Computed values

Calculations on Mg₄MnTa₃N₈ (space group R3̄m) with r²SCAN yield a resistivity times mean free path along worst axis of 30.3 ×10⁻¹⁶ Ω m² and a spin polarisation of current of -21 %.
Calculations on La2Ni2ZnGa3 (space group Cmmm) with r²SCAN yield a resistivity times mean free path along worst axis of 25.0 ×10⁻¹⁶ Ω m².
With r²SCAN, we obtain for Sc₄CoCu₂Zn (space group R3̄m) a resistivity times mean free path along worst axis of 14.6 ×10⁻¹⁶ Ω m² and a spin polarisation of current of 37 %.
Calculations on LaAg₂Al₄Si (space group P4/nmm) with r²SCAN yield a resistivity times mean free path along worst axis of 41.7 ×10⁻¹⁶ Ω m².
Calculations on Ni2Al2Si (space group Pmmn) with r²SCAN yield a resistivity times mean free path along worst axis of 20.7 ×10⁻¹⁶ Ω m².
With r²SCAN, we obtain for CaMgZnGa₂ (space group I4̄m2) a resistivity times mean free path along worst axis of 13.3 ×10⁻¹⁶ Ω m².
Calculations on SrAu₆Ge₃ (space group R3) with r²SCAN yield a resistivity times mean free path along worst axis of 20.9 ×10⁻¹⁶ Ω m².
With r²SCAN, we obtain for Sr₃Ag₂Ga₇ (space group R3̄m) a resistivity times mean free path along worst axis of 19.7 ×10⁻¹⁶ Ω m².
With r²SCAN, we obtain for LaMnNiP₂ (space group I4̄m2) a resistivity times mean free path along worst axis of 24.3 ×10⁻¹⁶ Ω m² and a spin polarisation of current of 95 %.
Calculations on LaCoSiN (space group P4/nmm) with r²SCAN yield a resistivity times mean free path along worst axis of 19.9 ×10⁻¹⁶ Ω m².
Calculations on ScMgPd₄Sn₂ (space group R3̄m) with r²SCAN yield a resistivity times mean free path along worst axis of 12.8 ×10⁻¹⁶ Ω m².
Calculations on CaAu8Al2 (space group C2/m) with r²SCAN yield a resistivity times mean free path along worst axis of 26.8 ×10⁻¹⁶ Ω m².
With r²SCAN, we obtain for Sr₂CaGa (space group I4̄) a resistivity times mean free path along worst axis of 89.4 ×10⁻¹⁶ Ω m² and a spin polarisation of current of 99 %.
Calculations on Au13Ga2 (space group P-1) with r²SCAN yield a resistivity times mean free path along worst axis of 18.8 ×10⁻¹⁶ Ω m².
With r²SCAN, we obtain for TiPt₇Si₂ (space group I4/mmm) a resistivity times mean free path along worst axis of 26.9 ×10⁻¹⁶ Ω m².
With r²SCAN, we obtain for La₅Au₂Si₂ (space group Cmce) a resistivity times mean free path along worst axis of 37.6 ×10⁻¹⁶ Ω m².
With r²SCAN, we obtain for Ti₄CuGa₅ (space group P4/m) a resistivity times mean free path along worst axis of 17.6 ×10⁻¹⁶ Ω m².
With r²SCAN, we obtain for ScMgAg (space group Pnma) a resistivity times mean free path along worst axis of 22.5 ×10⁻¹⁶ Ω m².
With r²SCAN, we obtain for Sc2Mg3Zr2 (space group Cmmm) a resistivity times mean free path along worst axis of 31.3 ×10⁻¹⁶ Ω m².
Calculations on Ba₃Bi₂ScO₉ (space group P3̄m1) with r²SCAN yield a resistivity times mean free path along worst axis of 160 ×10⁻¹⁶ Ω m².
Calculations on TiNiPdPt (space group I-4m2) with r²SCAN yield a resistivity times mean free path along worst axis of 15.4 ×10⁻¹⁶ Ω m² and a spin polarisation of current of 7 %.
With r²SCAN, we obtain for LaMnZr₂N₄ (space group Cmcm) a resistivity times mean free path along worst axis of 60.2 ×10⁻¹⁶ Ω m².
Calculations on La2NiAu (space group Pmc21) with r²SCAN yield a resistivity times mean free path along worst axis of 19.3 ×10⁻¹⁶ Ω m².
Calculations on SrLa₂Rh (space group R3m) with r²SCAN yield a resistivity times mean free path along worst axis of 74.1 ×10⁻¹⁶ Ω m².